Simulation summary

InTiTaO6 [P42nm], temperature: 300, doping: 19 by a constant relaxation time in r2SCAN with spin-orbit coupling → n-type Seebeck coefficient S (10¹⁹ cm⁻³, 300 K, CRTA) -360 μV/K, thermopower at 300 K for 10¹⁹ cm⁻³ hole doping within the constant scattering time approximation 374 μV/K
AlGeTe3 [R-3], temperature: 300, doping: 19 by a constant relaxation time in r2SCAN with spin-orbit coupling → n-type Seebeck coefficient S (10¹⁹ cm⁻³, 300 K, CRTA) -330 μV/K, thermopower at 300 K for 10¹⁹ cm⁻³ hole doping within the constant scattering time approximation 272 μV/K
SrSiH6 [R-3m], temperature: 300, doping: 19 by a constant relaxation time in r2SCAN with spin-orbit coupling → n-type Seebeck coefficient S (10¹⁹ cm⁻³, 300 K, CRTA) -178 μV/K, thermopower at 300 K for 10¹⁹ cm⁻³ hole doping within the constant scattering time approximation 539 μV/K
Zr2Se3S3 [Pm], temperature: 300, bands: hse06, doping: 19 by Boltzmann transport at a constant relaxation time (r2SCAN's bands fitted to HSE06's, without spin-orbit coupling) → n-type Seebeck coefficient S (10¹⁹ cm⁻³, 300 K, CRTA) -350 μV/K, electron inertial (conductivity) effective mass at 300 K for n = 10¹⁹ cm⁻³ 0.56 m0, n-type complexity factor N_v*K* at 300 K and n = 10¹⁹ cm⁻³ 4.4, power factor S²σ at optimal electron doping at 300 K for a relaxation time of 10 fs 14.5 μW/(cm K²), n-type PF_max (best axis, 300 K, τ = 10 fs) 25.5 μW/(cm K²), n-type power factor anisotropy at 300 K (best-axis peak over worst-axis value at the same doping) 23.9